DFT results

| Crystal | Case | Method | Remark | Result |
|---|---|---|---|---|
| reactant complex of the gas-phase abstraction Rh(EtCp)(CO)2 + Cl → Rh(cyclo[C(CHCH3)CHCHCHCH])(CO)2 + HCl | multiplicity = 2 | r2SCAN-D4//ωB97X-D3(BJ) | not checked against measurements | H − H(separated reactants) at 298 K -153.6 kJ mol⁻¹ |
| clean MgO(100) surface | ordered monolayer of the phosphonic acid C6H7O3P (R-PO(OH)2 → RPO3H* + H*, R = phenyl, H* on a surface anion), areal density 3.25 nm⁻², 2-molecule supercell | r2SCAN+rVV10 on rev-vdW-DF2 geometries | not checked against measurements | per-molecule reaction energy ΔE_r (from the uncoated surface and gaseous reactant, ΔE_r < 0 favorable) -2.79 eV |